When the (010) surface of HfNb3C2N2 (space group Cm) (7.7 Å film) is calculated with r²SCAN, the mean distance to the nearest neighbour is 2.098 Å, the distance between the film's outermost nuclei is 6.235 Å and the shortest distance between two atoms is 1.971 Å.

We ran r²SCAN on the (101̄0) face of hexagonal RhB (5.8 Å thick) and found that its mean distance to the nearest neighbour is 2.048 Å, its distance between the film's outermost nuclei is 4.704 Å and its shortest distance between two atoms is 1.925 Å.

We ran GGA-PBEsol on a slab model of the (010) surface of Ni₅Si (thickness ≈ 11 Å, Cu substituted for the outermost Ni) and found that its mean distance to the nearest neighbour is 2.403 Å, its height between the outermost atoms is 9.763 Å and its distance from a replaced site to the nearest atom of the rest of the film is 2.417 Å.

When the (100) surface of Mn2Hg5 (space group P4/mbm) (14.6 Å film) is calculated with r²SCAN, the mean distance to the nearest neighbour is 2.900 Å, the distance between the film's outermost nuclei is 14.65 Å and the shortest distance between two atoms is 2.857 Å.

When the (110) surface of La2PdZn (space group P21/m) (10.6 Å film) is calculated with r²SCAN, the mean distance to the nearest neighbour is 2.869 Å, the distance between the film's outermost nuclei is 10.27 Å and the shortest distance between two atoms is 2.606 Å.

When the (001) face of SnS (space group P2₁2₁2₁) (19.4 Å thick) is calculated with GGA-PBEsol, the mean distance to the nearest neighbour is 2.612 Å, the distance between the film's outermost nuclei is 16.91 Å and the shortest distance between two atoms is 2.553 Å.

When the (112̄0) face of Sc₄Ru₂PdGa (space group R3̄m) (4.5 Å thick) is calculated with r²SCAN, the mean distance to the nearest neighbour is 2.572 Å, the distance between the film's outermost nuclei is 2.677 Å and the shortest distance between two atoms is 2.522 Å.

When the (001) surface of Ti4MoN4 (space group I4/m) (8.4 Å film) is calculated with r²SCAN, the mean distance to the nearest neighbour is 2.038 Å, the distance between the film's outermost nuclei is 6.481 Å and the shortest distance between two atoms is 1.997 Å.

We ran r²SCAN on the (112̄0) face of BaCuZn₂ (space group R3m) (4.3 Å thick) and found that its mean distance to the nearest neighbour is 2.651 Å, its distance between the film's outermost nuclei is 2.724 Å and its shortest distance between two atoms is 2.432 Å.

When the (10-11) surface of CaMg3 (space group P63/mmc) (11.8 Å film) is calculated with r²SCAN, the mean distance to the nearest neighbour is 3.175 Å, the distance between the film's outermost nuclei is 10.95 Å and the shortest distance between two atoms is 3.054 Å.

When a slab model of the (110) surface of HfAuCuIn (thickness ≈ 9 Å, Ni substituted for the outermost Cu) is calculated with GGA-PBEsol, the mean distance to the nearest neighbour is 2.700 Å, the height between the outermost atoms is 7.278 Å and the distance from a replaced site to the nearest atom of the rest of the film is 2.593 Å.

We ran r²SCAN on the (112̄0) face of Y₂CuAl₃ (space group P3m1) (8.9 Å thick) and found that its mean distance to the nearest neighbour is 2.699 Å, its distance between the film's outermost nuclei is 7.101 Å and its shortest distance between two atoms is 2.477 Å.

We ran r²SCAN on the (100) face of RbCuF₃ (space group I4/mcm) (11.8 Å thick) and found that its mean distance to the nearest neighbour is 2.064 Å, its distance between the film's outermost nuclei is 11.33 Å and its shortest distance between two atoms is 1.807 Å.

When the (001) surface of BaTiO3 (space group C2/c) (5.9 Å film) is calculated with HSE, the mean distance to the nearest neighbour is 1.933 Å, the distance between the film's outermost nuclei is 5.340 Å and the shortest distance between two atoms is 1.706 Å.

When the (010) face of Cs₂CaCd₂S₄ (space group C2/m) (8.4 Å thick) is calculated with HSE, the mean distance to the nearest neighbour is 2.690 Å, the distance between the film's outermost nuclei is 6.628 Å and the shortest distance between two atoms is 2.345 Å.

When the (010) face of monoclinic ScOF (space group P2₁/c) (7.7 Å thick) is calculated with r²SCAN, the mean distance to the nearest neighbour is 2.006 Å, the distance between the film's outermost nuclei is 6.720 Å and the shortest distance between two atoms is 1.873 Å.